Calculated properties

Crystal  System  Functional  Remark  E$_{B}$(Ir 4f7/2) (E$_{F}$ = 0, calibrated to one experimental line) [eV]  Ir 4f7/2 relative binding energy (substrate line set to zero) [eV]
Ir(111), with a quarter layer of O in fcc hollows (2×2)  surface Ir atom (bonded to H and 9 Ir, and to Si of the adsorbate; 1.1 Å below the adsorbate-free surface's top heavy atom; one of 4 alike) beside reacted Si2H6 (split into HOSi (with O from the slab, on Ir), 4 × H (on Ir) and SiH (on Ir and O)), coverage 0.98 per nm²  PBEsol ΔSCF on r²SCAN+rVV10 geometries  its lab check passed, but had no case like this; other products may be lower  60.68  -0.13